Sr2MgAu3Ga4 intermetallic (No. 115) by r2SCAN => reflectance at 450 nm 53 %, reflectance at 550 nm 66 %, reflectance at 633 nm 64 %, reflectance at 650 nm 62 %
La6AuIn (I4/mmm) by r2SCAN => reflectance at 450 nm 66 %, reflectance at 550 nm 70 %, reflectance at 633 nm 69 %, reflectance at 650 nm 69 %
NbCrB2 (Amm2) by r2SCAN => reflectance at 450 nm 48 %, reflectance at 550 nm 50 %, reflectance at 633 nm 52 %, reflectance at 650 nm 51 %
MgRh2Ga3 (Cmmm) by r2SCAN => reflectance at 450 nm 29 %, reflectance at 550 nm 46 %, reflectance at 633 nm 58 %, reflectance at 650 nm 59 %
MnAu4 intermetallic (No. 71) by r2SCAN => reflectance at 450 nm 51 %, reflectance at 550 nm 50 %, reflectance at 633 nm 54 %, reflectance at 650 nm 56 %
lanthanum platinum gallium silicide (La2Pt6GaSi) (No. 59) by r2SCAN => reflectance at 450 nm 49 %, reflectance at 550 nm 53 %, reflectance at 633 nm 54 %, reflectance at 650 nm 55 %
titanium phosphide (TiP) (No. 194) by r2SCAN => reflectance at 450 nm 44 %, reflectance at 550 nm 48 %, reflectance at 633 nm 53 %, reflectance at 650 nm 54 %
Y3Rh9B2As (No. 164) by r2SCAN => reflectance at 450 nm 49 %, reflectance at 550 nm 57 %, reflectance at 633 nm 59 %, reflectance at 650 nm 59 %
Co3MnN4 (I-42m) by r2SCAN => reflectance at 450 nm 56 %, reflectance at 550 nm 56 %, reflectance at 633 nm 57 %, reflectance at 650 nm 58 %
W (Im-3m) by r2SCAN => reflectance at 450 nm 52 %, reflectance at 550 nm 56 %, reflectance at 633 nm 54 %, reflectance at 650 nm 54 %
Ca2AgAl3 (P63/mmc) by r2SCAN => reflectance at 450 nm 61 %, reflectance at 550 nm 60 %, reflectance at 633 nm 55 %, reflectance at 650 nm 56 %
Mg2Pt3Al2 (R-3m) by r2SCAN => reflectance at 450 nm 54 %, reflectance at 550 nm 65 %, reflectance at 633 nm 63 %, reflectance at 650 nm 63 %